DFT results

- C15 CaAl2: TPSS D(E) averaged from about 0.4 eV below to about 0.4 eV above EF 0.514 states/eV per atom
- Al (space group Fm-3m), Si substituting for Al, 1 in 27: PBE+D4 (remark: doubtful: the k-mesh, or the interpolation on it, may be too coarse) D(E) averaged from about 0.4 eV below to about 0.4 eV above EF 0.440 states/eV per atom
- ordered Zr0.25Ti0.75Si (space group Pm, No. 6), Mg_Ti defect (site 2 of 3), 1 out of 12: PBE D(E) averaged from about 0.4 eV below to about 0.4 eV above EF 0.447 states/eV per atom
- L10 PdAu (space group P4/mmm, No. 123), In_Pd defect, 1 out of 16: PBEsol D(E) averaged from about 0.4 eV below to about 0.4 eV above EF 0.589 states/eV per atom
- HfReSi (space group P-62m), Ga substituting for Si (9-fold site), 16.7% Ga: BLYP D(E) averaged from about 0.4 eV below to about 0.4 eV above EF 0.397 states/eV per atom
- TaTi3Si4 (space group Pmmm), Sb substituting for Si (site 1 of 2), 1 in 16: PBEsol D(E) averaged from about 0.4 eV below to about 0.4 eV above EF 0.596 states/eV per atom
- epsilon-Au3In, Sn_In defect, doped with 25% tin: revPBE D(E) averaged from about 0.4 eV below to about 0.4 eV above EF 0.336 states/eV per atom
- Al8 Cd2 Ni1 Pt1 (space group P2/m, No. 10): WC D(E) averaged from about 0.4 eV below to about 0.4 eV above EF 0.322 states/eV per atom, mixing energy relative to PtCdAl4 and NiCdAl4 in the R-3m structure 2.776 meV atom⁻¹
- rutile chromium dioxide, Al_Cr defect, 1 out of 8: SCAN D(E) averaged from about 0.4 eV below to about 0.4 eV above EF 0.263 states/eV per atom, near-EF spin polarization 99.79 %, total magnetic moment per cell 13 μB, highest spin magnetic moment among all atomic sites 2.213 μB
- C1 Ge4 Si3 (space group R3m, No. 160), neutral Va_Ge defect (site 4 of 4), cell size N_atoms = 32: PBEsol D(E) averaged from about 0.4 eV below to about 0.4 eV above EF 0.232 states/eV per atom
- Li1 Pd3 (space group Pm-3m, No. 221), In_Li defect, 1 out of 8: revPBE D(E) averaged from about 0.4 eV below to about 0.4 eV above EF 0.843 states/eV per atom
- NbWAl10 (space group P312), Ta substituting for Nb, 1 in 4: PBE (remark: doubtful) D(E) averaged from about 0.4 eV below to about 0.4 eV above EF 0.288 states/eV per atom
- CsCl-type MnHg (space group Pm-3m): revTPSS D(E) averaged from about 0.4 eV below to about 0.4 eV above EF 0.556 states/eV per atom, highest spin magnetic moment among all atomic sites 3.941 μB [expt.: ordered moment 3.7 μB (powder, for Mn, neutron diffraction)]
- Ge3 Si1 Sn2 (space group P3m1, No. 156), Sb_Sn defect (next to 3 Ge and 1 Si), 1 out of 8: r2SCAN D(E) averaged from about 0.4 eV below to about 0.4 eV above EF 0.187 states/eV per atom
- Ru2 Ta1 Ti1 (space group P4/mmm, No. 123), neutral Va_Ta defect, cell size N_atoms = 32: PBE D(E) averaged from about 0.4 eV below to about 0.4 eV above EF 0.485 states/eV per atom
- Pt1 S1 Se3 Zr1 (space group P3m1, No. 156), neutral Va_Zr defect, cell size N_atoms = 24: SCAN D(E) averaged from about 0.4 eV below to about 0.4 eV above EF 0.423 states/eV per atom
- ordered Zr0.5Ti0.5Si2 (space group F222, No. 22): LDA D(E) averaged from about 0.4 eV below to about 0.4 eV above EF 0.357 states/eV per atom
- PtNi3Al4 (space group R3), Ga substituting for Al (next to 6 Al, 6 Ni and 1 Pt), 25% Ga: r2SCAN D(E) averaged from about 0.4 eV below to about 0.4 eV above EF 0.252 states/eV per atom
- Ni1 Si1 Ta1 (space group F-43m, No. 216), neutral Ni_Ta defect, cell size N_atoms = 24: PBE D(E) averaged from about 0.4 eV below to about 0.4 eV above EF 0.515 states/eV per atom
- beta1-trinickel silicide, neutral B_i defect, cell size N_atoms = 32: TPSS D(E) averaged from about 0.4 eV below to about 0.4 eV above EF 0.477 states/eV per atom
- Al2 Si2 Sr1 (space group P-3m1, No. 164), In_Si defect, 1 out of 12: r2SCAN D(E) averaged from about 0.4 eV below to about 0.4 eV above EF 0.175 states/eV per atom
- Al2 C4 Ta3 Ti3 (space group P3m1, No. 156), Nb_Ti defect (site 3 of 3), 1 out of 12: r2SCAN D(E) averaged from about 0.4 eV below to about 0.4 eV above EF 0.328 states/eV per atom
- Fe1 Ni1 (space group Cmmm, No. 65), Cr_Fe defect (site 1 of 2), 1 out of 18: PBE (remark: doubtful) D(E) averaged from about 0.4 eV below to about 0.4 eV above EF 0.928 states/eV per atom, near-EF spin polarization -46.36 %, total magnetic moment per cell 52.97 μB, highest spin magnetic moment among all atomic sites 2.687 μB
- ordered Ta0.5Nb0.5C (space group P-6m2, No. 187): optB88-vdW D(E) averaged from about 0.4 eV below to about 0.4 eV above EF 0.416 states/eV per atom